DFT results

When Ca$_{2}$Y$_{3}$Pt$_{2}$ (space group C2/m) is calculated with r2SCAN meta-GGA, the resistivity times mean free path along worst axis is 53.6 ×10⁻¹⁶ Ω m².
When Ba(O$_{2}$)$_{3}$ (space group Pbca) is calculated with r2SCAN meta-GGA, the calculated whole band gap of the insulating spin is 0.98 eV.
When Na2InNpCl6 (space group R3) is calculated with r²SCAN+rVV10, the nearest neighbours (Na–Cl) is 2.72 Å, the nearest neighbours (Np–Cl) is 2.75 Å and the nearest neighbours (In–Cl) is 3.07 Å.
When LaRuCuGa2 (space group P4/nmm) is calculated with r2SCAN meta-GGA, the mean Bader charge (La) is 1.52 e, the mean Bader charge (Ru) is -0.81 e, the mean Bader charge (Cu) is -0.57 e and the mean Bader charge (Ga) is -0.07 e.
When Ag5ZnSn (space group P4/mmm) is calculated with r2SCAN meta-GGA, the plasma frequency is 7.42 eV, the rms Fermi velocity is 11.0 ×10⁵ m/s, the resistivity times mean free path is 10.1 ×10⁻¹⁶ Ω m², the lowest plasma frequency is 6.77 eV, the highest plasma frequency is 7.73 eV and the resistivity times mean free path along best axis is 9.28 ×10⁻¹⁶ Ω m².
We ran r2SCAN meta-GGA on La2Pd3AuGa4 (space group P-4m2) (remark: metallic, and in good metals electrons carry most of the heat) and found that its bulk over shear modulus is 5.87, its longitudinal sound speed is 3.82 km/s, its transverse sound speed is 1.42 km/s, its mean sound speed is 1.62 km/s, its Debye temperature is 177 K and its minimum lattice thermal conductivity is 0.50 W/(m K).
We ran r²SCAN+rVV10 on ZnSnSb2 (space group I-42d) and found that its electrons per atom (filled shells, Zn 3d) is 10, its band centre from the valence band top (filled shells, Zn 3d) is -7.39 eV, its electrons per atom (filled shells, Sn 5s) is 1.4, its band centre from the valence band top (filled shells, Sn 5s) is -8.13 eV, its electrons per atom (filled shells, Sn 5p) is 2.4 and its electrons per atom (filled shells, Sb 5s) is 1.7.
When RbTiO(PO$_{4}$) (space group Pna2$_{1}$) is calculated with r2SCAN meta-GGA, the electron density of states mass is 11 m_e, the effective density of conduction states at 300 K is 9.5e+20 per cm³, the distance to the next conduction band is 0.00 eV, the hole mass is 8.8 m_e, the hole density of states mass is 9.2 m_e and the effective density of valence states at 300 K is 7e+20 per cm³.
When ThK3F7 (space group Cm) is calculated with r2SCAN meta-GGA, the distance to the next valence band is 0.00 eV.
We ran r2SCAN meta-GGA on Pb7Br2F12 (space group P-6) and found that its electrons per atom (filled shells, Pb 6s) is 1.9, its band centre from the valence band top (filled shells, Pb 6s) is -4.89 eV, its electrons per atom (filled shells, Pb 6p) is 0.7, its band centre from the valence band top (filled shells, Pb 6p) is -3.34 eV, its electrons per atom (filled shells, Br 4p) is 5.4 and its band centre from the valence band top (filled shells, Br 4p) is -0.87 eV.
When Rb$_{5}$KCl$_{6}$ (space group C2/m) is calculated with r²SCAN+rVV10, the mean Bader charge (Rb) is 0.85 e, the mean Bader charge (K) is 0.86 e and the mean Bader charge (Cl) is -0.85 e.
We ran r2SCAN meta-GGA on ZrSn (space group Pnma) and found that its unscreened plasma energy of free electrons is 2.13 eV, its least unscreened plasma energy over polarisations is 2.04 eV, its lowest plasmon is 15.74 eV, its sunlight absorbed by an opaque piece is 47 %, its daylight through a 10 nm film is 27 % and its width of hyperbolic range is 0.00 eV.